First-principles data

According to DFT (PBEsol), the (001) tetragonal ordered In$_{0.5}$Ga$_{0.5}$Bi surface (P-4m2) (19.2-Å-thick slab) (remark: doubtful) has a density of states within about 0.2 eV of the Fermi level of 0.277 states/eV per atom.
According to DFT (PBEsol), the (110) surface of CoCuAl (F-43m) (3.9 Å film) has a surface energy of 1.43 J/m2.
According to DFT (PBE), the (0001) surface of C40 NbSi2 (P6422) (4.4 Å film) has a density of states within about 0.2 eV of the Fermi level of 0.562 states/eV per atom.
According to r2SCAN+D3(BJ), I incorporated on the S sublattice (IS) in trigonal Hf1 S1 Se1 (P-3m1) (1/8 substitution) has a lattice constant a of 3.690 Å, a lattice constant c of 12.40 Å, a mean distance from the doped site to its 3 nearest neighbours of 2.941 Å and a change in volume per atom of 3.097 %.
According to r2SCAN meta-GGA, the (11-20) surface plane of rhombohedral copper chromium disulfide (CuCrS$_{2}$) (R3m) (3.5-Å-thick slab) has a largest spin moment on one atom of 3.122 μB.
At the PET-OMat-S (machine-learned potential) level, Bi substituting for Si in Ge5Si (P21) (1 in 4) shows a substitution energy of 0.96 eV.
According to vdW-DF2, La incorporated on the Sr sublattice (LaSr) in tetragonal Nb1 O6 Sr2 Ti1 (I4/m) (1/6 substitution) has a density of states within about 0.4 eV of the Fermi level of 0.260 states/eV per atom.
At the DFT (PBE) level, rhombohedral Al1 C2 Ti1 (R-3m) shows a lattice constant a of 3.076 Å and a lattice constant c of 14.67 Å.